{"formula": "ordered Ga₀.₅Al₀.₅As", "sg": "P3m1", "case": "biaxial ε∥ = +3.6%, (0001) plane", "xc": "HSE06@PBE", "theoretical energy gap [eV]": 1.07}
{"formula": "ordered In₁.₅Ga₀.₅AsBi", "sg": "P4̄m2", "xc": "PBEsol+D3", "formation energy per atom [eV atom⁻¹]": -0.05}